r2SCAN meta-GGA predicts that rhombohedral Ba₃Sr₃PuO₈ [No. 166] has a formation energy of -2.99 eV per atom. r2SCAN meta-GGA gives tetragonal Ca₂PtAu₃Al₄ [No. 115] an interband ε2 (0.5 eV) of 72, an interband ε2 (0.75 eV) of 87, an interband ε2 (1 eV) of 45, an interband ε2 (1.25 eV) of 25, an interband ε2 (1.5 eV) of 21 and an interband ε2 (2 eV) of 12.